CsK₄CuO₂Se (P4/mmm), arsenic substituting for oxygen, 1/8 substitution
functional: DFT (PBEsol)
substitution energy: 4.09 eV

GaAl₂P₃ (P3m1), neutral vacant phosphorus site (next to 3 Al and 1 Ga), 24-site supercell
functional: r2SCAN+D3(BJ)
remark: doubtful: the moment doesn't fit the electron count, so bands are partly filled on this k-mesh
net spin moment of the cell: 0.889 μB
largest spin moment on one atom: 0.059 μB

Sr₃Sc₂Cu₂O₅Se₂ (I4/mmm), neutral vacant copper site, 28-atom simulation cell, with respect to the elemental phases
functional: HSE06 hybrid DFT
remark: doubtful: it includes the strain energy of another functional's geometry
defect formation energy: 0.95 eV

VWMoRu (F-43m), (110) surface, 8.7 Å film
functional: DFT (PBEsol)
density of states within about 0.2 eV of the Fermi level: 0.920 states/eV per atom

GeC (P42/mnm)
functional: N12
elastic constant C33: 435.9 GPa
elastic constant C44: 130.8 GPa
Poisson's ratio (Hill average): 0.206
Vickers hardness (empirical estimate): 19.63 GPa
longitudinal speed of sound in a polycrystal: 7.829 km/s
transverse speed of sound in a polycrystal: 4.763 km/s

Sr4ZnIn (P4/mmm), (110) surface, 5.6 Å film
functional: DFT (PBEsol)
surface energy: 0.48 J/m²

Y2TaNbSi2 (P-4m2)
functional: PBEsol+DMFT
largest lasting moment of a d shell in the paramagnet: 0.118 μB
largest instantaneous moment of a d shell: 1.712 μB

BaSe2O5 (C2/c), neutral O vacancy (site 3 of 3), 32-atom cell, from the pure elements
functional: HSE06+D3(BJ)
remark: doubtful: it includes the strain energy of another functional's geometry
defect formation energy: 2.57 eV

NaMg₂InSe₄ (Ama2)
functional: DFT (PBEsol)
calculated band gap: 0.99 eV

TeSe₂ (R-3m), free-standing 2D crystal, thickness of 5 layers
functional: rVV10
ionization potential: 5.65 eV

La₂NiAl₄Ge₂ (I4/mmm), calcium substituting for lanthanum, 1/8 substitution
functional: r2SCAN+rVV10
density of states within about 0.4 eV of the Fermi level: 0.411 states/eV per atom

Pb₂SnS₂Te (P-3m1), (11-20) surface plane, 4.3 Å thick film
functional: DFT (PBEsol)
ionization potential: 4.78 eV

TiCoAl (P-62m)
functional: r2SCAN meta-GGA
energy of formation: -0.48 eV per atom

ordered Ga₀.₆Al₀.₄Sb (C2), (100) surface plane, 19.4 Å thick film
functional: HISS
electron affinity: 4.18 eV

VOCl (Pmmn), sheet, 1 layer
functional: r2SCAN+D3(BJ)
electron affinity: 5.54 eV

Sc₅PdGa₄ (P4/mmm), (110) surface plane, 9.4 Å thick film
functional: BEEF-vdW
remark: doubtful: it includes the strain energy of another functional's geometry
surface energy: 1.22 J/m²

Cu₂CdSiS₄ (Pmn2₁), platinum substituting for cadmium, 1/4 substitution
functional: r2SCAN meta-GGA
lattice constant a: 7.596 Å
lattice constant b: 6.333 Å
lattice constant c: 6.242 Å
mean distance from the doped site to its 4 nearest neighbours: 2.404 Å
change in volume per atom: -1.822 %

UBiTe (P4/nmm), (100) surface plane, 10.9 Å thick film
functional: DFT (PBEsol)
density of states within about 0.2 eV of the Fermi level: 2.451 states/eV per atom
spin polarisation near the Fermi level: 95.83 %
largest spin moment on one atom: 2.417 μB

Mn2Fe (C2/m)
functional: MEAM (force field)
remark: without LO-TO splitting
top optical phonon: 241 cm⁻¹

CrAl (Pnma)
functional: PBEsol+SOC
net moment: 0.00 μB per atom

ScTiPd₂ (P4/mmm), (110) surface plane, 8.9 Å thick film
functional: DFT (PBEsol)
calculated band gap: 0.00 eV

VNbO₄ (C2/m)
functional: DFT-LDA
remark: doubtful: it includes the strain energy of another functional's geometry
energy of formation: -2.88 eV per atom

Ag₄B₄TeSSe₆ (P1)
functional: GW (G0W0 from PBE)
onset of strong absorption (10 per μm): 2.985 eV
reflectance at 589 nm: 26.47 %
refractive index at 589 nm: 3.120
extinction coefficient at 589 nm: 0.001
refractive index at 193 nm: 2.126
extinction coefficient at 193 nm: 1.980

Hf₃RuZn₂ (P4/mmm)
functional: N12
density of states within about 0.2 eV of the Fermi level: 0.366 states/eV per atom